Calculated properties

amorphous Si60B40 oxynitride with 50% N by r²SCAN (remark: a learned potential made the glass) -> static relative permittivity 5.21